compound  space group  method  ΔHf [eV atom⁻¹]
Mg₃ZnO₄  P6₃/mmc  hybrid DFT (HSE06)  -2.4